{"compound": "hexagonal CaPt4Ga6", "space_group": "P-6m2", "system": "point defect Ag_Pt (10-fold site), on 1 of 12 sublattice sites", "method": "DFT (PBEsol)", "density of states within about 0.4 eV of the Fermi level [states/eV per atom]": 0.352}
{"compound": "orthorhombic Ba5Ca", "space_group": "Amm2", "system": "(010)-oriented surface, 6.4 Å slab", "method": "DFT (PBEsol)", "remark": "doubtful: the cells may differ in a second way, such as a distortion that only some of them made, so their differences needn't come from the stated change", "density of states within about 0.2 eV of the Fermi level [states/eV per atom]": 1.699}
{"compound": "monoclinic ScFe5Ga7", "space_group": "Cm", "method": "PBEsol+DMFT", "largest lasting moment of a d shell in the paramagnet [μB]": 1.746, "largest instantaneous moment of a d shell [μB]": 2.296}
{"compound": "rhombohedral InAl4N2P3", "space_group": "R3m", "system": "point defect As_P (site 2 of 3), 16.7% As substitution", "method": "DFT (r2SCAN)", "remark": "doubtful: the k-mesh, or the interpolation on it, may be too coarse", "mean distance from the doped site to its 4 nearest neighbours [Å]": 2.373}
{"compound": "triclinic K2In2AsP", "space_group": "P-1", "method": "BEEF-vdW", "calculated band gap [eV]": 0.5}
{"compound": "orthorhombic CaGa2Sn", "space_group": "Pnma", "method": "DFT-LDA", "density of states within about 0.4 eV of the Fermi level [states/eV per atom]": 0.269}
{"compound": "monoclinic Sr3Au2Sn2", "space_group": "C2/m", "method": "DFT (PBEsol)", "volume [Å³/atom]": 30}
{"compound": "cubic Mn8FeNi3As4", "space_group": "P-43m", "method": "PET-OMat-S (machine-learned potential)", "volume [Å³/atom]": 12}
{"compound": "tetragonal Cs2MgMnCl6", "space_group": "I4/mmm", "system": "point defect Br_Cl, on 1 of 18 sublattice sites", "method": "r²SCAN+rVV10", "net spin moment of the cell [μB]": 15, "largest spin moment on one atom [μB]": 4.574}
{"compound": "Pd5Au2Ag", "space_group": "Pbam", "system": "Cu substituting for Ag, 1 in 4", "method": "DFT (r2SCAN)", "lattice constant a [Å]": 5.633, "lattice constant b [Å]": 11.26, "lattice constant c [Å]": 3.947, "mean distance from the doped site to its 12 nearest neighbours [Å]": 2.776, "change in volume per atom [%]": -0.984}
{"compound": "orthorhombic TaPd2", "space_group": "Immm", "system": "(100)-oriented surface, 5.7 Å slab", "method": "DFT (r2SCAN)", "mean distance to the nearest neighbour [Å]": 2.651, "distance between the film's outermost nuclei [Å]": 4.268, "shortest distance between two atoms [Å]": 2.601}
{"compound": "In8Te3Se3S2", "system": "ultrathin sheet", "method": "HISS+SOC", "remark": "doubtful", "electron affinity [eV]": 4.0}
{"compound": "trigonal Na2ThAs2", "space_group": "P-3m1", "system": "(10-11)-oriented surface, 13.7 Å slab", "method": "MACE-MPA-0 (machine-learned potential)", "surface energy [J/m2]": 1.1}
{"compound": "tetragonal Mg2PdBi", "space_group": "P4/mmm", "system": "point defect Zn_Mg, on 1 of 16 sublattice sites", "method": "DFT (PBEsol)", "substitution energy [eV]": 0.5}
{"compound": "cubic perovskite TlMnCl3", "space_group": "Pm-3m", "system": "neutral Tl vacancy, 30-atom cell", "method": "hybrid DFT (HSE06)", "calculated widest gap near the Fermi level [eV]": 4.151, "calculated gap between filled and empty levels [eV]": 0.000}
{"compound": "orthorhombic Rb2CdSn", "space_group": "Cmcm", "method": "optB88-vdW", "energy of formation [eV/atom]": -0.3}
{"compound": "monoclinic NbFeS5", "space_group": "P2_1/m", "system": "ultrathin sheet, 1-layer", "method": "r²SCAN+rVV10", "net moment [μB/atom]": 0.2}
{"compound": "trigonal Au2Zn3", "space_group": "P-3m1", "system": "(11-20)-oriented surface, 8.6 Å slab", "method": "GAM", "remark": "doubtful", "density of states within about 0.2 eV of the Fermi level [states/eV per atom]": 0.312}
{"compound": "orthorhombic La2Pd4InAl3", "space_group": "C222", "system": "point defect V_Al^{×} (5-fold site), supercell of 30 atoms", "method": "DFT (r2SCAN)", "density of states within about 0.4 eV of the Fermi level [states/eV per atom]": 0.596}
{"compound": "tetragonal Ti6CuRhPt4", "space_group": "I4/mmm", "method": "BLYP", "density of states within about 0.4 eV of the Fermi level [states/eV per atom]": 1.089}
{"compound": "orthorhombic SrAu2Zn2", "space_group": "Cmme", "system": "point defect Ag_Zn (4-fold site), on 1 of 12 sublattice sites", "method": "DFT (PBEsol)", "lattice constant a [Å]": 6.463, "lattice constant b [Å]": 6.433, "lattice constant c [Å]": 10.07, "mean distance from the doped site to its 4 nearest neighbours [Å]": 2.729, "change in volume per atom [%]": 0.641}
{"compound": "rhombohedral Ba6IrPtAu2", "space_group": "R3", "system": "point defect V_Au^{×} (site 1 of 2), supercell size: 30 atoms, reference: pure elements", "method": "hybrid DFT (HSE06)", "remark": "doubtful: it includes the strain energy of another functional's geometry", "defect formation energy [eV]": 0.9}
{"compound": "rhombohedral RhPt3Al4", "space_group": "R3", "system": "point defect Rh_Pt^{×}, supercell of 32 atoms", "method": "r²SCAN+SOC", "density of states within about 0.4 eV of the Fermi level [states/eV per atom]": 0.414}
{"compound": "tetragonal W6Nb5MoPt4", "space_group": "I-42m", "method": "PET-OMAD-S (machine-learned potential)", "remark": "doubtful: it relaxed to a cell whose proportions differ from the given one's by over 8%", "transverse speed of sound in a polycrystal [km/s]": 2.166, "elastic Debye temperature [K]": 288.4}